Calculated properties

## ZrNb$_3$Si$_4$ in Pm, no. 6, P = 2 GPa
LDA results
N(E) within ~0.2 eV of E$_F$: 0.507 states/eV per atom

## MgZn$_3$O$_4$ in Cm, no. 8, +3% (001) biaxial strain
PBE results
largest O–ligand distance in the first coordination shell: 2.038 Å
strain component in the direction normal to (001): -3.333 %

## Pb$_2$SeTe in R-3m, no. 166
PBE results
remark: without LO-TO splitting
highest Γ-point phonon frequency: 118 cm^-1

## Mo$_2$SeTe$_3$ in P3m1, no. 156
PET-OMat-S (machine-learned potential) results
remark: doubtful: it includes the strain energy of another functional's geometry
formation enthalpy: -0.33 eV per atom

## TiWO$_5$ in Amm2, no. 38
PET-MAD-S 1.6 (machine-learned potential) results
mean atomic volume: 12.9 Å3/atom

## Li2MgC2O6 in R-3
PBEsol results
mean atomic volume: 9.1 Å3/atom

## NbWAsP$_3$ in Cm, no. 8
PET-OMAD-S (machine-learned potential) results
B$_0$: 162 GPa

## Ga$_3$Sb$_2$N, isolated sheet
r2SCAN results
work function: 4.65 eV

## TaVSe$_5$ in Pm, no. 6, +2% biaxial strain parallel to (001), zero out-of-plane strain
PET-OMat-S+D3(BJ) (machine-learned potential) results
ΔE vs. the undeformed cell: 2.501 meV per atom
average in-plane stress (tensile positive): 0.691 GPa

## Pt$_3$Cu in Pmmm, no. 47, P = 5 GPa
PBEsol results
calculated VBM–CBM gap: 0.00 eV

## double perovskite Cs$_2$AgInF$_6$ in Fm-3m, no. 225
PET-MAD-S 1.6+D3(BJ) (machine-learned potential) results
mean atomic volume: 18.4 Å3/atom

## Ta$_2$O$_5$ (tantalum pentoxide) in Cmmm, no. 65, +1.5% [100] uniaxial strain
PBE results
reciprocal of the direction-averaged inverse hole effective mass: 2.263 m₀
ΔE vs. the undeformed cell: 2.344 meV per atom
uniaxial stress σ (positive in tension): 3.715 GPa